We ran r²SCAN+D3(BJ) on Mo3SnS7Te [P3m1] (+1% uniaxial strain along [1-100]) (remark: without LO-TO splitting) and found that its maximum zone-center phonon frequency (no LO-TO splitting) is 446 cm^-1.